First-principles data

When the reaction HfCp(OMe)3 → Hf(C5H5)(OMe)2* + OMe* (HfCp(OMe)3 = (cyclopentadienyl)trimethoxohafnium) at a full inhibitor layer of aniline (bound by aniline → C6H6N* + ½ H2; 5.4 per nm²), less one molecule per cell, on clean (111) facet of Cu (1.48 nm² cell, gas at 10 Pa) is calculated with transition-state theory on rev-vdW-DF2//r2SCAN+rVV10 (remark: not checked against measurements; a structure isn't fully relaxed; from a constrained structure, not a true saddle; the final products' energy is unknown; with estimated vibrations), the log10 of the net rate per site in s⁻¹ at 150 °C, for this reaction in the absence of competing ones is -31.3, the log10 of the net rate per site in s⁻¹ at 250 °C, for this reaction in the absence of competing ones is -26.1 and the log10 of the net rate per site in s⁻¹ at 350 °C, for this reaction in the absence of competing ones is -22.5.
We ran rev-vdW-DF2//r2SCAN+rVV10 on the reaction Al(iBu)3 → Al(iBu)2* + iBu* (Al(iBu)3 = triisobutylaluminium) at a full inhibitor layer of (dimethylamino)trimethylsilane (bound by SiMe3(NMe2) → SiC5H14N* + ½ H2; 2.0 per nm²), less one molecule per cell, on bare W(110) (1.48 nm² cell) (remark: not checked against measurements) and found that its reaction energy with the products still adsorbed, referenced to the separated reactants is -1.73 eV.
We ran HSE06-D3(BJ)//r2SCAN+rVV10 on the reaction Mo(PhEt)2 → Mo(PhEt)* + PhEt (Mo(PhEt)2 = bis(ethylbenzene)molybdenum) on HfO2 (amorphous, bare surface) (1.19 nm² cell) (remark: r2SCAN+rVV10 missed its lab check on barriers; a higher saddle may lie on the way; a lower path may exist; an unconfirmed saddle; crowded by its periodic images; one patch of a glass that a learned potential made) and found that its reaction barrier from the adsorbed state is 1.96 eV.
When the reaction C4H4N* + H2 → pyrrole + H* at a full inhibitor layer of pyrrole (bound by pyrrole → C4H4N* + ½ H2; 3.9 per nm²) on clean TiN(100) surface (1.78 nm² cell, gas at 10 Pa) is calculated with transition-state theory on rev-vdW-DF2//r2SCAN+rVV10 (remark: r2SCAN+rVV10 missed its lab check on layers' densities and losses; a lower path may exist; includes a rearrangement of the surface), the Arrhenius activation energy for reaction from the adsorbed state (250 °C) is 0.88 eV and the log10(k/s⁻¹) from the adsorbed state at 250 °C is 4.0.
We ran transition-state theory on optB88-vdW//r2SCAN+rVV10 on the reaction OMe* + MoOCl4 → Cl* + MoOCl3(OMe) on α-cristobalite SiO2(101) with 4.9 OCH3 per nm² (1.63 nm² cell, gas at 10 Pa) (remark: r2SCAN+rVV10 missed its lab check on sticking probabilities) and found that its log10 of the net rate per site in s⁻¹ at 150 °C, for this reaction in the absence of competing ones is -9.0, its log10 of the net rate per site in s⁻¹ at 250 °C, for this reaction in the absence of competing ones is -7.6, its log10 of the net rate per site in s⁻¹ at 350 °C, for this reaction in the absence of competing ones is -6.6 and its log10 of the net rate per site in s⁻¹ at 450 °C, for this reaction in the absence of competing ones is -5.9.
When the reaction MoOCl4 → MoCl4* + O* on clean (0001) facet of Ru (1.01 nm² cell, gas at 10 Pa) is calculated with transition-state theory on rev-vdW-DF2//r2SCAN+rVV10 (remark: this method missed its lab check on sticking probabilities; a higher saddle may lie on the way; a lower path may exist; a lower, reacted state exists; with estimated vibrations), the log10 of the net rate per site in s⁻¹ at 150 °C, for this reaction in the absence of competing ones is 4.2, the log10 of the net rate per site in s⁻¹ at 250 °C, for this reaction in the absence of competing ones is 4.2, the log10 of the net rate per site in s⁻¹ at 350 °C, for this reaction in the absence of competing ones is 4.1 and the log10 of the net rate per site in s⁻¹ at 450 °C, for this reaction in the absence of competing ones is 4.1.